DFT results

Compound	Space group	System	Theory	Remark	Result
wurtzite Ga0.75Sc0.25N with charge-compensating vacancies on 2.08% of cation sites and 2.08% of N sites	-	stress-free, one quasi-random Ga35Sc12N47 cell	HSE06	the same calculation in r2SCAN+rVV10 missed its lab check	basal-plane high-frequency permittivity ε∞,11, 3 ∥ c 5.28; ε∞ parallel to c 5.40
non-crystalline In–Ga–Zn oxide with [In]:[Ga]:[Zn] = 2:1:1	-	In atom (with a share of the trapped electrons; neighbours O at 2.16, 2.16, 2.24 and 2.48 Å; nearest metal In at 2.73 Å; 2.77 Å from the defect) at interstitial H (charge -1; as a hydroxyl; nearest metals In at 2.7 Å, In at 2.8 Å, In at 2.9 Å, Ga at 2.9 Å and Ga at 2.9 Å)	r²SCAN	a learned potential made the glass; metals trap two of the electrons, and in HSE06 such forms are almost never as stable as charge +1; includes a lasting rearrangement of the glass	Δns in the atomic sphere relative to the same atom without the defect 0.14
gaseous TiCl3(NEt2)	-	name: trichloro(diethylamido)titanium	ωB97X-D3(BJ)	-	zero-point energy 3.935 eV
gaseous SiClI2⁻	-	singlet, anion of: chlorodiiodosilyl radical	ωB97X-D3(BJ)	-	R_Si–Cl 2.164 angstrom; central atom–ligand distance d(Si–I) 2.579 angstrom; angle between the Si–Cl and Si–I bonds 98 degrees; I–Si–I angle 97 degrees
CH2CHCHCHCHCHCC on the (111) surface of copper	-	-	r2SCAN+rVV10//rev-vdW-DF2	the same calculation in rev-vdW-DF2 missed its lab check	ΔEf [CH4(g)/H2(g) reference] 11.07 eV
gas-phase dissociation Ru(C2Me2)(CO)3⁻ → Ru(C2Me2)(CO)2⁻ + CO	-	C2Me2: 2-butyne	ωB97M-V//ωB97X-D3(BJ)	not checked against measurements	ΔE of dissociation at 0 K 1.19 eV
CH3CH(CH3)CH3* → CH3CH(CH2)CH3* + H* on the Al-terminated Al3Ta(110) surface	-	-	harmonic transition-state theory on r2SCAN+rVV10//rev-vdW-DF2	the same calculation in rev-vdW-DF2 missed its lab check on barriers	200 °C forward rate constant, log10(k/s⁻¹) -4.7; 300 °C forward rate constant, log10(k/s⁻¹) -1.8; 400 °C forward rate constant, log10(k/s⁻¹) 0.3; common logarithm of the rate constant of the back reaction in s⁻¹ per site, at 300 °C and unit coverages 3.8; log10 of the reactive uptake coefficient per gas-surface collision at T = 300 °C -14.3
gas-phase dissociative electron attachment e⁻ + GeMeBr3 → GeMeBr2⁻ + Br	-	-	ωB97M-V//ωB97X-D3(BJ)	not checked against measurements	minimum energy thermochemically required for the reaction at 0 K 0.25 eV
a-GaZnO (Ga:Zn = 1:5)	-	O atom (bonded to 4 Zn; 3.13 Å from the defect) at an O vacancy (charge 0; the missing O was bonded to 4 Zn; nearest metals Zn at 1.6 Å, Zn at 1.7 Å, Zn at 1.7 Å, Zn at 1.9 Å and Zn at 3.7 Å)	HSE06 on r2SCAN geometries	such values missed their lab check; a learned potential made the glass; the sign means little, as η is near 1	¹⁷O C_Q -2.09 MHz
NH2⁺ + SnCl2(NH2) + 2e⁻ fragmentation channel of gas-phase SnCl2(NH2)2 under electron impact	-	-	B2GP-PLYP-D3(BJ)//ωB97X-D3(BJ)	not checked against measurements	minimum energy thermochemically required for the reaction at 0 K 14.07 eV
clean W(100) surface	-	one impact of a neutral 25 eV He atom, incident along the normal, on a line that passes 0.81 Å from W at the top and 1.67 Å from W 1.5 Å below the top, slab at 0 K, depths below the host's highest atom, negative above it	r2SCAN molecular dynamics	one trajectory, not a mean	kinetic energy carried by the projectile 48 fs into the trajectory 16.85 eV
the aqueous cleavage of the Ga-As bond of Ga(OH)2(H2O)-AsH2 (a cluster model of GaAs) by OH⁻	-	3 further explicit waters, etchant at 1 mol/L, an alternative to the lowest path found, hydrolysis	ωB97M-V/SMD//B3LYP-D4	this method missed its lab check; the metal has fewer neighbors than in many solids, so may react far more easily than its film; the metal may hold too few waters; ωB97M-V's barriers on metals are below measured ones	ΔG‡ at 25 °C (maximum rise in G from the reactants or any prior minimum) 117.2 kJ mol⁻¹
L12 Pd3Pb	-	-	r2SCAN + Boltzmann transport with electron-phonon scattering	this method missed its lab check on Hall coefficients for a constant mean free path	low-field Hall coefficient R0 at T = 295 K 80.0 ×10⁻¹⁰ m³/C; 295 K carrier Hall mobility (phonon scattering only) 280 cm²/Vs
Si(110) with adsorbed H covering the rest of the surface	-	band of the Ge-Si stretch of SiH2 bonded to Cl and Ge (mixed with the motion of the slab's own bonds; one mode per cell) at the reacting site after the step SiH2Cl2(g) → SiH2Cl* + Cl* (at two bonded surface atoms (bare Ge and bare Ge)), 1.3 nm² cell	rev-vdW-DF2	the product may have lower forms; less sure, as it couples to atoms that were held	harmonic vibrational frequency 324 cm⁻¹
amorphous SiO2 with 4.1 Si-CH3 per nm²	-	C atom (in a molecule with no bond to the surface; bonded to 3 H and Hf) of intact adsorbed Hf(MeCp)2Me(OMe), coverage 0.69 per nm²	r2SCAN ΔSCF on r2SCAN+rVV10 geometries	not checked against measurements; one small patch, and a learned potential made the glass	core-level C 1s binding-energy shift (relative to C bonded to 3 H and Hf in gaseous Hf(MeCp)2Me(OMe)) -0.71 eV; initial-state part of the C 1s shift (relative to C bonded to 3 H and Hf in gaseous Hf(MeCp)2Me(OMe)) -0.20 eV; final-state (screening) part of the C 1s shift (relative to C bonded to 3 H and Hf in gaseous Hf(MeCp)2Me(OMe)) -0.51 eV
CF3C(O)CCO on the (211) surface of iridium	-	-	RPBE//rev-vdW-DF2	the same calculation in rev-vdW-DF2 missed its lab check	formation energy with H2O(g), CH4(g), HF(g) and H2(g) as reference species 8.38 eV
gas-phase dissociation CrO2HEt → CrO2Et + H	-	-	CCSD(T)//ωB97X-D3(BJ)	not checked against measurements; some of this molecule's thresholds have a large triples correction	ΔE_diss(0 K) 2.43 eV
bare α-Al2O3(0001)	-	N atom (in C3H8N; bonded to 2 C, and to Al of the surface) of the adsorbed product of the step Hf(NEtMe)4 → Hf(NEtMe)3* + NEtMe*, coverage 0.73 per nm²	r2SCAN on r2SCAN+rVV10 geometries	the product may have lower forms	ground-state partial charge on N from Bader analysis -1.48 e; Bader charge on N in the core-hole state, including the charge of the hole -1.30 e; number of electrons gained by the adsorbate on core-hole formation from Bader analysis, which overestimates the charge transfer 0.14
gaseous Si(OH)4	-	-	PBE0-D3(BJ)	-	dipole moment 0.00 D; HOMO eigenvalue -9.19 eV; computed HOMO-LUMO energy gap 8.68 eV; ZPE correction to the electronic energy 152.9 kJ mol⁻¹; S°_298 331 J/(mol K); strongest IR band position (harmonic) 841 cm⁻¹
gas-phase dissociative electron attachment e⁻ + AlCl2(NHtBu) → AlCl(NHtBu) + Cl⁻	-	-	ωB97M-V//ωB97X-D3(BJ)	not checked against measurements	minimum energy thermochemically required for the reaction at 0 K 1.59 eV
self-standing CeO2(111) film of 4 cationic layers derived from the bulk Fm-3m fluorite structure	-	bare	one-shot HSE06 on r2SCAN+rVV10 orbitals and geometries	this method missed its lab check; the k-mesh can miss a band edge	bulk-referenced ionization potential (average of the two surfaces) 7.21 eV
regular O atom (as a self-trapping site) near the interface of amorphous HfO2 on amorphous In3GaZn2O8	-	6.2 Å into the amorphous HfO2 from interface 2, at a site bonded to 2 Hf	HISS	one site in one model; a metastable level in HSE06; the same calculation in HSE06 missed its lab check	thermodynamic transition level ε(+2/+1) relative to the valence band maximum of amorphous In3GaZn2O8 1.79 eV; thermodynamic transition level ε(+1/0) relative to the valence band maximum of amorphous In3GaZn2O8 1.19 eV
reaction Mo((CH3)3CN)(N(CH3)2)* → Mo((CH3)3CN)* + N(CH3)2* on Mo(321)	-	-	harmonic transition-state theory on optB88-vdW//rev-vdW-DF2	the same calculation in rev-vdW-DF2 missed its lab check on barriers; a ligand is bound by another atom than usual	200 °C forward rate constant, log10(k/s⁻¹) 4.7; 300 °C forward rate constant, log10(k/s⁻¹) 6.2; 400 °C forward rate constant, log10(k/s⁻¹) 7.3
HfZrO4	Pc	vacancy of O next to a vacancy of Zr, an ordered alloy, in its lowest form at each charge	HSE06	the supercell may bias an open shell's anisotropy; not checked against measurements	CTL (-2/-3) referenced to the valence band edge, cell volume changed hydrostatically by -1.5% 5.059 eV; CTL (-2/-3) referenced to the valence band edge, cell volume changed hydrostatically by +1.5% 5.035 eV; (-2/-3) charge transition level above the VBM at -2% biaxial strain in the (001) plane 5.124 eV; (-2/-3) charge transition level above the VBM at +2% biaxial strain in the (001) plane 4.979 eV; Fermi level above EV at which the stable charge state changes between -2 and -3, at -1% strain under uniaxial stress along [100] 5.024 eV; Fermi level above EV at which the stable charge state changes between -2 and -3, at +1% strain under uniaxial stress along [100] 5.071 eV